Calculated properties

Task: estimate the r2SCAN+rVV10 result for a loss peak (mostly the O-H stretch of weakly hydrogen-bonded OH bonded to Si; the higher in wavenumber of 2 such) in the infrared difference spectrum (after less before, reacting groups only, field normal to the surface, 20 cm-1 line width) of the step O-H* + RuCp2 → O-Ru(C5H5)* + CpH on hydroxylated α-cristobalite SiO2(101) (single silanols, 4.9 OH/nm²) (in-plane cell area of 1.6 nm²) (remark: such values missed their lab check in r2SCAN+rVV10; the product may have lower forms).
Answer: harmonic normal-mode frequency 3771 cm-1